When Pt$_{4}$Si$_{3}$P$_{2}$S$_{3}$ [R3] is calculated with HSE, the theoretical band gap is 1.92 eV.
We ran GW (G0W0@r2SCAN) on NaInSe$_{2}$ [R$\bar{3}$m] and found that its theoretical band gap is 2.28 eV.
When Ti$_{3}$Co$_{4}$Ge$_{3}$ [Imm2] is calculated with HSE, the theoretical band gap is 0.00 eV.
We ran r²SCAN on Be2SbF7 [C2/m] and found that its theoretical band gap is 5.76 eV.
We ran r2SCAN+rVV10 on rhombohedral double perovskite Pb$_{2}$ScTaO$_{6}$ and found that its theoretical band gap is 3.41 eV.
We ran HSE on Na3RhTe6 [R-3c] and found that its theoretical band gap is 0.79 eV.
We ran HSE on Cu3MoO6 [P1] and found that its theoretical band gap is 2.82 eV.
When CsMgCuC$_{4}$ [I$\bar{4}$m2] is calculated with r²SCAN, the theoretical band gap is 2.81 eV.
When NaTiO(AsO$_{4}$) [Cmme] is calculated with r²SCAN, the theoretical band gap is 4.07 eV.
When antifluorite Mg$_{2}$C is calculated with r2SCAN+rVV10, the theoretical band gap is 1.08 eV.
We ran DD-RSH-CAM with spin-orbit coupling on Pb$_{2}$ZnF$_{6}$ [Fmm2] and found that its theoretical band gap is 7.78 eV.
When KLi$_{4}$BiI$_{2}$ [R3m] is calculated with HSE, the theoretical band gap is 1.61 eV.